| Formula | Space group | System | Method | Remark | Mean separation of the defect's oxygen atom from 2 neighbouring gallium atoms [Å] |
|---|---|---|---|---|---|
| zinc-blende GaAs | F-43m | As on Ga's site next to O on As's site, charge -1, Cs symmetry | PBEsol at r2SCAN's lattice | may depend on the cell's size and k-points | 1.905 |